When the reaction Si3H8* → SiH3SiH2SiH2* + H* on Ni-terminated δ-Ni2Si(100) (axes b < a < c) precovered with 13.4 Si per nm² (A = 1.05 nm²) is calculated with harmonic transition-state theory on rev-vdW-DF2 (remark: this method missed its lab check on clean surfaces' barriers; the surface itself rearranges), the log10 of the forward rate constant in s⁻¹ (200 °C) is 6.1, the log10 of the forward rate constant in s⁻¹ (300 °C) is 7.1, the log10 of the forward rate constant in s⁻¹ (400 °C) is 7.8, the log10 of the backward rate constant in s⁻¹ (300 °C, per site at unit coverages) is -3.7 and the log10 of the reaction probability per collision from the gas (300 °C) is -4.3.

We ran r2SCAN ΔSCF on an O atom (of a hydroxyl; neighbours In at 2.17 Å (which has 5 O), In at 2.37 Å (6 O), In at 2.55 Å (6 O); H at 0.993 Å; 0.99 Å from the defect) at interstitial H (charge +1; as a hydroxyl; nearest metals In at 2.4 Å, Zn at 2.6 Å, In at 2.6 Å, In at 2.9 Å and Ga at 3.0 Å) in amorphous 3:1:1 indium-gallium-zinc oxide (remark: a learned potential made the glass; without the cell's charged background, about 0.2 eV higher per unit of positive charge) and found that its core-level O 1s binding-energy shift (relative to its element's mean in the defect-free film) is 1.24 eV.